Computed values

crystal	symmetry	case	theory	remark	result	lab value
BaPbSr$_{2}$Hf$_{4}$O$_{12}$	I4/mmm	-	HSE06	doubtful: it includes the strain energy of another functional's geometry	energy of mixing from BaSrHf2O6 and PbSrHf2O6 in the P4/mmm structure -0.073 meV/atom	-
beta-gallia	-	(100) slab, thickness t = 17.9 Å	PBE0@PBE	-	calculated smallest direct gap 4.713 eV	bulk Ga2O3 (β, C2/m): smallest direct gap = 4.9 eV (ARPES)
Mg$_{2}$CdO$_{3}$	P-3m1	(10-10) slab, thickness t = 7.9 Å	LDA	-	mean distance to the nearest neighbour 1.980 Å; distance between the film's outermost nuclei 6.841 Å; shortest distance between two atoms 1.877 Å	-
Pb2ZrTaO6	P4/mmm	-	SCAN	-	density of states within about 0.4 eV of the Fermi level 0.385 states/eV per atom	-